First-principles data

DFT-HSE06 run on α-Al2O3 (R-3c), Ca on Al's site next to Ge on Al's site, charge +2, spin 1, about C1 symmetry finished: sum of Al atomic spin populations = -0.03 electrons, sum of Ca atomic spin populations = 0.03 electrons, sum of Ge atomic spin populations = 0.00 electrons, sum of O atomic spin populations = 2.00 electrons